Simulation summary

Fe5Pt2Ni5 (C2/m)
functional: DFT (PBEsol)
average bond length from Pt to its 12 closest atoms: 2.597 Å

Sn7Ge3Si4 (P1)
functional: DFT (PBEsol)
near-Fermi-level density of states (DOS, window half-width ≈ 0.4 eV): 0.200 states/eV per atom